Simulation summary

formula; system; theory; remark; result
polar orthorhombic (Pca21) ZrO2 with Al on 6.25% of the cation sites, Sc on 6.25% of the cation sites and compensating vacancies on 3.12% of the O sites; stress-free, one quasi-random Zr28Al2Sc2O62 cell; r2SCAN+rVV10; a more distorted form of the stress-free polar phase is lower; "cell volume per cation 33.64 Å³; average anion off-centring along the polar direction, relative to the fluorite sites 0.203 angstrom"
Mo interstitial in a-Ta4N5; atom relaxed after insertion at the largest voids, unweighted mean over sites; RPBE on r2SCAN geometries; "not checked against measurements; a learned potential made the glass; the glass settled further at some sites"; dissolution energy relative to bulk Mo 1.22 eV
In-Ga-Zn oxide (amorphous, 3:1:2 metal atomic ratio); "O atom (bonded to 2 In and 1 Ga; 3.10 Å from the defect) at an O vacancy (charge 0; the missing O was bonded to 2 In and 1 Ga; nearest metals Ga at 1.5 Å, In at 1.8 Å, In at 2.5 Å, Ga at 3.4 Å and Zn at 3.5 Å)"; LAK on r2SCAN geometries; "such values missed their lab check; a learned potential made the glass"; electric quadrupole coupling constant C_Q of the O-17 nucleus 4.59 MHz
rock-salt titanium nitride; F–vacancy pair moving on the N sublattice, path: the lowest for long-range travel; DFT-PBEsol; "a rival form or path lies close; not checked against measurements"; "migration barrier at a hydrostatic volumetric strain of -1.5% 2.809 eV; migration barrier at a hydrostatic volumetric strain of +1.5% 2.515 eV; diffusion barrier with -2% equibiaxial strain applied in the (001) plane (most favourable orientation) 2.795 eV; diffusion barrier with +2% equibiaxial strain applied in the (001) plane (most favourable orientation) 2.260 eV; migration energy at -1% strain under uniaxial stress along [100], most favorable orientation 2.695 eV; migration energy at +1% strain under uniaxial stress along [100], most favorable orientation 2.549 eV"
(Ba + F)-doped rutile TiO2 (16-f.u. cell, 1 Ti replaced with Ba, 2 O replaced with F); energetically preferred among sampled configurations, mechanically free, P1 structure; r2SCAN+rVV10; "not checked against measurements; the rutile cell is partly reconstructed; the rutile cell can't hold a distortion that may lower it"; "ECoN(Ba) 6.2; maximum atomic displacement of Ba relative to its ideal position 0.38 angstrom; maximum atomic displacement of O relative to its ideal position 0.54 angstrom; maximum atomic displacement of F relative to its ideal position 0.66 angstrom"
gas-phase reaction SnHMe3 → SnHMe2 + Me; -; ωB97M(2)//PBE0-D3(BJ); -; bond dissociation enthalpy at 298 K 297.4 kJ/mol
reaction Rh(acac)3* → Rh(CH3C(O)CHC(CH2)O)(acac)2* + H* on Rh(111) precovered with 23.5 B per nm²; 1.57 nm² cell, acac: acetylacetonate; RPBE//rev-vdW-DF2; "this method puts whole depositions too far uphill; the surface itself rearranges; the layer rearranges into a higher form than its reference, and a lower one may exist; the layer has a lower arrangement that the search missed; the search may have missed a lower arrangement of the layer"; reaction energy with each species adsorbed separately -1.50 eV
step in which adsorbed CH3C(O)O and adsorbed O react to give adsorbed CH2C(O)O and adsorbed OH on Ru(10-15); -; optB88-vdW//rev-vdW-DF2; not checked against measurements; reaction energy with each species adsorbed separately 0.62 eV
one added water molecule (whole or as two hydroxyls) in amorphous Ga-Zn oxide (Ga:Zn = 1:2); at a site beside a void where it rests at charge 0 as two hydroxyls, with O bonded to Ga at 1.87 Å, Zn at 1.98 Å, and O bonded to Zn at 1.95 Å, Zn at 2.03 Å, Zn at 2.05 Å; HSE06 (relaxed in HSE06); "a learned potential made the glass; not checked against measurements, and a related check on crystals missed; one site in one model; includes a lasting rearrangement of the glass"; energy of two hydroxyls relative to the intact molecule -0.72 eV
amorphous InGaZnO4; "O atom (bonded to 2 In, 1 Ga and 1 Zn; to 1 In, 1 Ga and 2 Zn without the defect; 2.81 Å from the defect) at interstitial H (charge -1; as H on metal; nearest metals Zn at 1.6 Å, Zn at 1.7 Å, In at 3.2 Å, In at 3.2 Å and Ga at 3.3 Å)"; DFT-r2SCAN; "such values missed their lab check; a learned potential made the glass; usually not the lowest form at this charge"; "electric quadrupole coupling constant C_Q of the O-17 nucleus 0.78 MHz; quadrupolar asymmetry 0.12"
amorphous In-Ga-O with In:Ga = 1:2; "O atom (bonded to 1 In and 2 Ga; 3.22 Å from the defect) at an O vacancy (charge +2; the missing O was bonded to 4 Ga; nearest metals Ga at 2.1 Å, Ga at 2.1 Å, Ga at 2.1 Å, Ga at 2.2 Å and Ga at 3.3 Å)"; DFT-r2SCAN; "such values missed their lab check; a learned potential made the glass"; "electric quadrupole coupling constant C_Q of the O-17 nucleus 4.57 MHz; quadrupolar asymmetry 0.26"
amorphous SiO2 with a surface OH concentration of 4.1 per nm²; "reaction O-H* + O-Co(C5H5)* → (O)2Co* + CpH (later ligand exchange; following O-H* + CoCp2 → O-Co(C5H5)* + CpH; the grafted Co is bonded to one O and one OH of the surface), A = 1.45 nm² per surface cell"; rev-vdW-DF2//r2SCAN+rVV10; "r2SCAN+rVV10 missed its lab check on barriers; a spin crossing wasn't calculated; one patch of a glass that a learned potential made"; "activation energy 1.50 eV; reverse barrier from the adsorbed products 0.63 eV; overall energy barrier including desorption (largest rise from any state to a later one) 2.13 eV"